Formula  Symmetry  Theory  Remark  Net magnetic moment [μB/atom]
GdPdBi  F4̄3m  AM05  in its own antiferromagnetic order  0.0